First-principles data

We ran RPA+ on r2SCAN's orbitals on Ti_i migration in wurtzite zinc oxide (charge state +4) (remark: In r2SCAN a form with the displaced host atom further from the guest, or the host further rearranged, lies up to 0.5 eV below the lowest compact form; this method missed its lab check) and found that its barrier height for (0 0 1) in-plane migration is 1.46 eV.
We ran DD-RSH-CAM on a hydrogen interstitial defect (H_i) in SrTiN2 [No. 129] (remark: further charges may be stable) and found that its ε(1+/1-) − E_v is 2.28 eV and its E_c − ε(1+/1-) is 0.06 eV.
We ran r2SCAN on Tm2Cu2In(1 1 0) surface [No. 127] (terminated by a half layer of Tm, with Cu beneath) and found that its work function is 3.7 eV.
When substitutional iodine on the selenium site (ISe) in CsGaSe3 [No. 14] (crystallographic site 4e at (0.5, 0.67, 0.69), synthesis conditions most favoring the defect) is calculated with r2SCAN+rVV10 with HSE06 band edges (remark: further charges may be stable), the ΔH_f (E_F = E_VBM + E_g/2) is 1.71 eV.